NaNbO3 (Fd-3m) was studied in r²SCAN, where its calculated band gap equals 3.12 eV. In the lab, NaNbO3 (Pbcm) shows a band gap of 3.4 eV (approximate typical value).